Calculated properties

Within MACE-MPA-0 (machine-learned potential), silver on the indium site (11-fold site) in BaAu4In6 (P-6m2) (1 in every 18 substituted) is found to have a substitution energy of 0.27 eV.
Cobalt on the rhodium site in CrRh (P4/mmm) (1 in every 16 substituted) was studied in r2SCAN, where its substitution energy equals 0.52 eV.
Within PBEsol, a (100)-oriented film of Sc2Pt5Zn (roughly 8 angstroms thick, using the ordered phase's crystallographic axes, outermost platinum atoms replaced by palladium) is found to have a vacuum work function of 3.98 eV.
Within r2SCAN, a neutral vacant phosphorus site in Al4P2AsSb (Amm2) (48-atom host supercell, chemical potentials taken from the elemental phases) is found to have a formation energy E_f of 4.02 eV.
Within HSE06, Se substituting for O (next to 1 Ti and 3 Zn) in Zn2TiO4 (P4322) (1 in 16) is found to have a substitution energy of 3.74 eV.
Within r2SCAN, a (101)-oriented WMo4Si3 surface (I4/mcm) (6.6 Å thick) is found to have a mean nearest-neighbour (NN) spacing of 2.525 Å, a film thickness (nucleus to nucleus) of 5.311 Å and a minimum atomic pair distance r_min of 2.453 Å.
The (001) surface of La3Pt2Cu4 (C2/m) (8.0 Å film) was studied in WC, where its DOS within ~0.2 eV of EF equals 0.725 states/eV per atom.
Zn substituting for Mg in Mg2In9Ga (P4/mmm) (1 in 4) was studied in r2SCAN+rVV10, where its substitution energy equals 0.66 eV.
Within HSE06, a (11-20)-oriented InAl2BAs4 surface (R3m) (9.8 Å thick) is found to have a theoretical direct gap Eg,dir of 1.344 eV.
a (100)-oriented Li3UO4 surface (I4/mmm) (4.4 Å thick) was studied in TASK, where its magnetization M equals 0.12 μ_B/atom.
La3Ni2IrZn3 (P-6) was studied in MS-B86bl, where its DOS within ~0.4 eV of EF equals 0.630 states/eV per atom and its energy relative to the composition-weighted average of LaIrZn and LaNiZn in their P-62m forms equals -8.530 meV per atom.
24R-SiC (R3m) was studied in HSE06, where its theoretical largest energy gap near the Fermi level equals 2.615 eV and its theoretical gap between the highest occupied and lowest unoccupied levels equals 2.615 eV. Experiment gives it a band gap of 2.73 eV (24R, indirect, exciton energy gap (exciton binding energy not added), low temperature, optical absorption and luminescence).
A neutral vacant selenium site (3-fold site) in Sb3Se4 (R-3m) (49-atom simulation cell) was studied in rev-vdW-DF2, where its DOS within ~0.4 eV of EF equals 0.357 states/eV per atom.
Within PBEsol, NdAsO4 (I41/a) is found to have a maximum local spin moment of 2.907 μB.
Within PBEsol, neutral hydrogen in an interstitial position in Rb2Pt3S4 (Fmmm) (36-atom simulation cell) is found to have a net spin magnetization integrated over the cell of 0.994 μB and a maximum local spin moment of 0.224 μB.
B substituting for C in Mo5Ge3C (P63/mcm) (1 in 4) was studied in vdW-DF3-opt1, where its DOS within ~0.4 eV of EF equals 0.756 states/eV per atom.
Zn3Se2Te (P63mc) was studied in PET-OMat-S (machine-learned potential), where its bulk modulus B equals 50 GPa.
Hafnium on the tantalum site in Ta2WGe3Si3 (C2) (1 in every 6 substituted) was studied in r2SCAN, where its DOS within ~0.4 eV of EF equals 0.275 states/eV per atom.
Within r2SCAN+D3(BJ), sulfur on the tellurium site (site 2 of 3) in Mo4Se5Te3 (Pm) (1 in every 6 substituted) is found to have an a-axis length of 5.816 Å, a cell length b of 3.362 Å, a c-axis lattice parameter of 13.47 Å, a mean dopant-site bond length (CN = 3) of 2.410 Å and a relative change in volume per atom of -1.967 %.
Within PET-OMat-S (machine-learned potential), MnFeCo3PtNi2 (P2/m) is found to have a formation energy from the elements of -0.08 eV per atom.
Co5Pd3 (R3m) was studied in PBEsol, where its DOS within ~0.4 eV of EF equals 1.120 states/eV per atom, its electron spin polarization in an energy window around EF equals -62.72 % and its maximum local spin moment equals 1.944 μB.
Within LDA, Zr2NiGeSi (C2/m) (remark: doubtful: it includes the strain energy of another functional's geometry) is found to have a formation energy from the elements of -0.95 eV per atom.
Within PBEsol, bromine on the selenium site (site 1 of 4) in KSb2Se4 (P-1) (1 in every 16 substituted) is found to have an a-axis length of 6.294 Å, a cell length b of 7.062 Å, a c-axis lattice parameter of 9.443 Å, a mean dopant-site bond length (CN = 2) of 3.050 Å and a relative change in volume per atom of 0.763 %.
Within LDA, gallium on the germanium site (site 3 of 4) in a sheet of Ge4SSe3 (1 in every 16 substituted) is found to have a theoretical largest energy gap near the Fermi level of 0.681 eV and a theoretical gap between the highest occupied and lowest unoccupied levels of 0.000 eV.